Calculated properties

| Formula | Symmetry | System | Method | Remark | Result |
|---|---|---|---|---|---|
| Mn$_2$Co$_4$GaSn | #166 | - | MACE-MPA-0 (machine-learned potential) | - | ΔE$_f$ -0.18 eV per atom |
| trivanadium silicide | #225 | - | PBEsol | without LO-TO splitting | maximum zone-center phonon frequency (no LO-TO splitting) 377 1/cm |
| HfV$_2$C$_2$Si | #156 | biaxially strained by -1.2% in the (0001) plane | PBE | - | V/N 12.0 Å³ per atom |
| AlBAsSb | #160 | biaxially strained by +0.75% in the (0001) plane | PBE+D3(BJ) | - | V/N 21.2 Å³ per atom |